Calculated properties

lanthanum zinc silicide LaZn4Si3 [P4/mmm] | r2SCAN | reflectance dip wavelength: 540 nm | reflectance at the dip: 56 %